DFT results

In3Ga4As2Sb5 (P1), neutral Sb vacancy (site 3 of 5), 28-atom cell, from the pure elements by r2SCAN+D4+SOC (remark: doubtful: it includes the strain energy of another functional's geometry) → E<sub>f</sub> 3.24 eV
Ir3B2 (Fdd2), neutral Ir vacancy (site 1 of 2), 30-atom cell, B-rich by PET-OMAD-S (machine-learned potential) → E<sub>f</sub> 1.55 eV
tetragonal Na<sub>2</sub>MnSiSe<sub>4</sub> (P-4), neutral point defect Mn<sub>Na</sub> (site 3 of 3), 32-atom cell, chemical potentials of the pure elements by r²SCAN → E<sub>f</sub> 2.31 eV
monoclinic TiMo<sub>3</sub>S<sub>7</sub>Se (Pm), neutral point defect V<sub>S</sub> (site 7 of 7), 24-atom cell, chemical potentials of the pure elements by MACE-MPA-0 (machine-learned potential) (remark: doubtful: it includes the strain energy of another functional's geometry) → E<sub>f</sub> 2.49 eV
rhombohedral Cs<sub>2</sub>K<sub>2</sub>HgAs<sub>2</sub> (R-3m), neutral point defect V<sub>Hg</sub>, 28-atom cell, chemical potentials of the pure elements by PET-OMat-S+D3(BJ) (machine-learned potential) → E<sub>f</sub> 1.38 eV
Sc4AgAl3 (Pmmm), neutral Al-on-Sc antisite (next to 4 Ag and 4 Al), 32-atom cell, from the pure elements by GGA-PBEsol → E<sub>f</sub> 0.57 eV
monoclinic Ge<sub>2</sub>STe (Cc), neutral point defect Li<sub>i</sub>, 32-atom cell, chemical potentials of the pure elements by r²SCAN (remark: doubtful: it includes the strain energy of another functional's geometry) → E<sub>f</sub> -0.14 eV
rhombohedral Ca<sub>3</sub>CoMnO<sub>6</sub> (R-3c), neutral point defect V<sub>Co</sub>, 44-atom cell, chemical potentials of the pure elements by LDA (remark: doubtful: it includes the strain energy of another functional's geometry) → E<sub>f</sub> 0.89 eV
tetragonal BaRhPtIn<sub>2</sub> (P4/nmm), neutral point defect V<sub>Ba</sub>, 30-atom cell, chemical potentials of the pure elements by HSE (remark: doubtful: it includes the strain energy of another functional's geometry) → E<sub>f</sub> 3.62 eV
rhombohedral Fe<sub>3</sub>Co<sub>2</sub>Ga<sub>3</sub> (R3m), neutral point defect V<sub>Co</sub> (8-fold site), 48-atom cell, chemical potentials of the pure elements by r²SCAN (remark: doubtful) → E<sub>f</sub> 0.84 eV
triclinic Nb<sub>4</sub>Pt<sub>5</sub>Ge<sub>5</sub> (P1), neutral point defect V<sub>Ge</sub> (4-fold site), 28-atom cell, chemical potentials of the pure elements by HSE (remark: doubtful: it includes the strain energy of another functional's geometry) → E<sub>f</sub> 4.62 eV
Cs4H3Br (Pmmm), neutral Br vacancy, 32-atom cell, from the pure elements by r²SCAN → E<sub>f</sub> 4.36 eV
Ti3ZnCN (P-3m1), neutral N vacancy, 48-atom cell, from the pure elements by HSE (remark: doubtful: it includes the strain energy of another functional's geometry) → E<sub>f</sub> 3.96 eV
trigonal Pt<sub>5</sub>SSe<sub>8</sub>Te (P3m1), neutral point defect V<sub>Se</sub> (site 8 of 8), 45-atom cell, chemical potentials of the pure elements by r2SCAN+D3(BJ) → E<sub>f</sub> 1.61 eV
ordered PbS₀.₂₅Se₀.₂₅Te₀.₅ (Pm), S(Se)×, 32-atom supercell, elemental reference states by vdW-DF2 (remark: doubtful: it includes the strain energy of another functional's geometry) → E<sub>f</sub> -0.29 eV
Sr2Pt4AlSi3 (P-4m2), neutral Pt vacancy (site 3 of 3), 30-atom cell, from the pure elements by HSE (remark: doubtful: it includes the strain energy of another functional's geometry) → E<sub>f</sub> 2.73 eV
tetragonal Sc<sub>4</sub>TiAl<sub>3</sub> (P4/mmm), neutral point defect V<sub>Ti</sub>, 32-atom cell, chemical potentials of the pure elements by MS-B86bl (remark: doubtful: it includes the strain energy of another functional's geometry) → E<sub>f</sub> 0.29 eV
tetragonal SrMgIn<sub>2</sub>Al (I-4m2), neutral point defect Sr<sub>In</sub>, 25-atom cell, chemical potentials of the pure elements by r²SCAN → E<sub>f</sub> 2.60 eV
triclinic Hf<sub>2</sub>ZrSn<sub>2</sub>Se<sub>10</sub> (P-1), neutral point defect Zr<sub>Hf</sub>, 30-atom cell, chemical potentials of the pure elements by r2SCAN+D3(BJ) (remark: doubtful: it includes the strain energy of another functional's geometry) → E<sub>f</sub> -0.07 eV
hexagonal Ni<sub>6</sub>In<sub>2</sub>SnSb (P-6m2), neutral point defect Sb<sub>In</sub>, 30-atom cell, chemical potentials of the pure elements by vdW-DF2 → E<sub>f</sub> -0.18 eV
tetragonal TiIrAl<sub>5</sub> (P4/mmm), neutral point defect Ti<sub>Al</sub> (11-fold site), 28-atom cell, chemical potentials of the pure elements by HSE (remark: doubtful: it includes the strain energy of another functional's geometry) → E<sub>f</sub> 0.21 eV
Sr2AgBi (Fm-3m), neutral Sr vacancy, 32-atom cell, from the pure elements by PET-OMAD-S (machine-learned potential) → E<sub>f</sub> 2.07 eV
trigonal ZrTa<sub>3</sub>V<sub>8</sub> (P3m1), neutral point defect Vac<sub>V</sub> (site 3 of 4), 36-atom cell, chemical potentials of the pure elements by SevenNet-l3i5 (machine-learned potential) → E<sub>f</sub> 1.97 eV
orthorhombic In<sub>4</sub>AlP<sub>2</sub>As<sub>3</sub> (Imm2), neutral point defect As<sub>In</sub> (site 3 of 4), 30-atom cell, chemical potentials of the pure elements by vdW-DF3-opt2 (remark: doubtful: it includes the strain energy of another functional's geometry) → E<sub>f</sub> 1.70 eV